Calculations on ZrIr$_2$Au [P4/mmm] with vdW-DF-cx yield a formation energy of -0.58 eV/atom.
With BEEF-vdW, we obtain for Nb$_2$Sn$_3$Te$_{10}$ [P-3m1] a formation energy of -0.15 eV/atom.
Calculations on Cs2BaCd2Te4 [C2/m] with DFT-PBEsol yield a formation energy of -0.98 eV/atom.
With DFT-r2SCAN, we obtain for Cs2CaZn2Te4 [C2/m] a formation energy of -1.16 eV/atom.
Calculations on AuAlSnSe$_4$ [P1] with DFT (LDA) yield a formation energy of -0.36 eV/atom.
Experiment gives AgO (P21/c) a formation enthalpy of -24.3 kJ/mol for Ag2O2 (single crystal, 298 K). With DFT-PBEsol, we obtain for silver(II) oxide [P2$_1$/c] (remark: doubtful: two programs disagree under PBEsol) a formation energy of -0.14 eV/atom.
Calculations on Cd$_2$Al [Immm] with OFR2 (remark: doubtful: it includes the strain energy of another functional's geometry) yield a formation energy of 0.12 eV/atom.
With DFT-HSE06, we obtain for Ir2Rh4Al3Ge3 [Pmmm] a formation energy of -0.80 eV/atom.
With DFT-PBEsol, we obtain for In3Al3P2As4 [P3m1] a formation energy of -0.31 eV/atom.
Calculations on PtCo2GeSi2 [Amm2] with RPA@PBEsol (remark: doubtful: it includes the strain energy of another functional's geometry) yield a formation energy of -0.21 eV/atom.
With DFT-PBEsol, we obtain for Pd$_3$Pt$_2$Ni$_3$ [R3m] (spin-polarized, FM) a formation energy of 0.01 eV/atom.
With DFT-PBEsol, we obtain for Y$_3$Ge$_7$ [Cmmm] a formation energy of -0.61 eV/atom.
With r2SCAN+SOC, we obtain for Zr$_3$Ti$_3$Sn$_2$Ga [P-62m] a formation energy of -0.56 eV/atom.
Calculations on Mg$_3$LuTi$_2$N$_3$O$_3$ [C2/m] with DFT-PBEsol yield a formation energy of -2.13 eV/atom.
Calculations on RhIn$_2$ [Fm-3m] with DFT-HSE06 yield a formation energy of -0.46 eV/atom.
With DFT-PBEsol, we obtain for Sc$_2$ZrAs$_3$ [I4/mmm] a formation energy of -1.35 eV/atom.
With OFR2, we obtain for Nb$_2$MnPt$_9$ [P4/mmm] (remark: doubtful: it includes the strain energy of another functional's geometry) a formation energy of -0.58 eV/atom.
Calculations on Zr$_2$FeIr$_2$CoAl$_2$ [P-4m2] with MACE-MPA-0 (machine-learned potential) yield a formation energy of -0.66 eV/atom.
Calculations on Sc$_6$GeTe$_3$Se$_2$ [C2/m] with MACE-MPA-0 (machine-learned potential) yield a formation energy of -1.30 eV/atom.
Calculations on RuPt$_2$AgAu$_4$ [R-3m] with GAM (remark: doubtful: it includes the strain energy of another functional's geometry) yield a formation energy of 0.22 eV/atom.
Calculations on Ti$_6$Ga$_2$P [P-62m] with PET-OMat-S (machine-learned potential) yield a formation energy of -0.66 eV/atom.
With MS-PBEl, we obtain for tin carbide [P3m1] (remark: doubtful: it includes the strain energy of another functional's geometry) a formation energy of 0.80 eV/atom.
Calculations on Cd2Si2PAs3 [Cm] (P1 order with 50% unlike pairs) with DFT-HSE06 (remark: doubtful: it includes the strain energy of another functional's geometry) yield a formation energy of -0.11 eV/atom.
With TPSS, we obtain for carbon dioxide [Fm-3m] a formation energy of 2.26 eV/atom.